DFT results

Task: estimate the OFR2 result for V2Au in I4/mmm.
Answer: density of states within about 0.2 eV of the Fermi level 0.675 states/eV per atom and mean Fermi velocity 3.430 10⁵ m/s

Task: estimate the DFT (PBEsol) result for Nb3Mo3Ni2 in P4mm, tetragonal.
Answer: bulk modulus 219 GPa